DFT results

SmAlO3 (Pnma) by r2SCAN -> energy separation between the two highest valence bands 0.00 eV